Calculated properties

Fe2 O5 Zr1 (No. 63), neutral point defect V_O (next to 2 Fe and 1 Zr), 48-site supercell by PBEsol (remark: doubtful) → net magnetic moment of the simulation cell (spin only) 0.135 Bohr magnetons, highest spin magnetic moment among all atomic sites 3.673 Bohr magnetons
Hf1 Si2 Ta2 Zr1 (No. 107) by PET-OMat-S (machine-learned potential) → lowest q = 0 optical phonon frequency ν_opt (minus sign if imaginary) 102.8 cm⁻¹
Ir1 Na1 S2(10-10) slab (No. 164), 15.7 Å thin film by HSEsol → CBM depth below vacuum 4.0 eV
Nb1 Pd4 (No. 87) by PBEsol → incompressibility 218 GPa
MgCuP (P4/nmm), (001) surface, 6.1 Å film by LDA → ionization potential 3.4 eV
Sr3In8Sn3 (C2/m), neutral Sn vacancy (12-fold site), 28-atom cell by r2SCAN → electronic density of states near the Fermi level (within about 0.4 eV) 0.373 states/eV per atom
potassium tetrafluorobromate (No. 140), point defect O_F, on 1 of 16 sublattice sites by GW (G0W0@r2SCAN) (remark: doubtful) → computed largest energy gap near the Fermi level 4.806 eV
VMn2Ga (Fm-3m) by LDA+SOC (remark: doubtful) → net spin moment 0.5 μB per atom; vs expt.: saturation moment per atom = 0.47 μB (L21, at 4.2 or 5 K)
Pd1 S6 Ti2 (No. 2), 2D form, layer count 2 by HSE06+D3 → computed band gap 1.1 eV
ordered In0.125Al0.875As (No. 25), point defect Pb_In, on 1 of 4 sublattice sites by PET-OMat-S (machine-learned potential) → ΔE_sub 1.1 eV
Au1 Ni3 Sb8 (No. 148) by PET-OMat-S (machine-learned potential) → G_Hill 43.89 GPa, isotropic Young's modulus in the Voigt–Reuss–Hill (VRH) scheme 112.2 GPa, elastic tensor component C11 137.1 GPa, elastic tensor component C12 51.22 GPa, elastic tensor component C13 62.05 GPa, elastic tensor component C33 135.7 GPa
Co1 Pd6 Sb1 (No. 123) by PBEsol → average volume per atom 15 Å³/atom
F2 Tl1 V1(11-20) slab (No. 166), 8.2 Å thin film by r2SCAN+D3(BJ)-ATM (remark: doubtful: the k-mesh, or the interpolation on it, may be too coarse) → electronic density of states near the Fermi level (within about 0.2 eV) 0.176 states/eV per atom
Bi1 Sb1 Se1 Te2 (No. 166), 2D form, 1 ML by HSE06+D3(BJ) → computed min. direct gap 1.463 eV, hole conductivity effective mass (directional harmonic mean) 0.290 m₀
Sb8Te3 (C2/m) by LDA → electronic density of states near the Fermi level (within about 0.4 eV) 0.197 states/eV per atom
Ge1 Hf2 (No. 140), point defect Cd_Ge, on 1 of 8 sublattice sites by vdW-DF3-opt2 (remark: doubtful: it includes the strain energy of another functional's geometry) → ΔE_sub 2.7 eV